Calculated properties

Q: What does optB88-vdW give for a sheet of Hf4Se4Te3S [P3m1] (2 layers) (remark: doubtful)?
A: The work function Φ is 5.14 eV.

Task: estimate the HSEsol result for a sheet of MoTe2 (remark: doubtful: this k-mesh is coarse for a metal).
Answer: work function Φ 4.43 eV

Q: What does DFT-LDA give for the (0001) surface of D019 Fe3Ge [P63/mmc] (4.2 Å film)?
A: The work function Φ is 5.09 eV.

Q: What does DFT (PBE) give for the (110) surface plane of monoclinic WMo6 [C2/m] (8.7 Å film)?
A: The work function Φ is 4.32 eV.

Q: What does DFT-LDA give for the (100) surface plane of tetragonal TiMoC [I-4m2] (4.2 Å film)?
A: The work function Φ is 4.26 eV.

Q: What does r2SCAN meta-GGA give for the (010) surface plane of orthorhombic PdNiSi [Amm2] (5.6 Å film)?
A: The work function Φ is 4.82 eV.

Q: What does DFT (PBE) give for the (100) surface plane of tetragonal PtPdSi [I-4m2] (6.1 Å film)?
A: The work function Φ is 4.91 eV.

Task: estimate the DFT (PBEsol) result for the neutral Vac_Cl defect (site 1 of 2) in a sheet of Sc4COCl4 (20-atom cell) (remark: doubtful).
Answer: work function Φ 4.01 eV

Q: What does DFT (PBEsol) give for an isolated sheet of TaPtS3Se (remark: doubtful)?
A: The work function Φ is 4.96 eV.

Q: What does DFT (PBE) give for the (010) surface plane of orthorhombic TiVO4 [Cmmm] (13.2 Å film)?
A: The work function Φ is 5.39 eV.

Q: What does r2SCAN meta-GGA give for the (100) surface plane of tetragonal SrLaCuO4 [I4mm] (7.6 Å film)?
A: The work function Φ is 3.72 eV.

Task: estimate the r2SCAN meta-GGA result for the (010) surface plane of monoclinic CuAl3 [C2/m] (6.9 Å film).
Answer: work function Φ 4.27 eV